First-principles data

rev-vdW-DF2 run on TiNCl* decomposition to TiCl* + N* on the mixed N–Ti termination of TiN(100) finished: Ti-N separation at the saddle point for the dissociating bond = 2.96 angstrom, modulus of the imaginary harmonic frequency of the transition structure on a rigid slab = 38 cm-1, net adsorbate charge at the transition state from Bader analysis = -0.12 e, zero-point vibrational energy correction to the forward reaction barrier = -0.02 eV